First-principles data

crystal & symmetry & method & magnetic moment [μB per atom] \\
\hline
CrMnP$_{2}$S$_{6}$ & C2 & rev-vdW-DF2 & 0.70 \\
alpha-Sr$_{2}$VO$_{4}$ & I4/mmm & r²SCAN+rVV10 & 0.14 \\